Calculated properties

Task: estimate the HSE06 result for K2MgSnO4 in I-4.
Answer: calculated band gap 4.42 eV

Task: estimate the r²SCAN result for LiLaMnGe2 in I-4m2.
Answer: calculated band gap 0.00 eV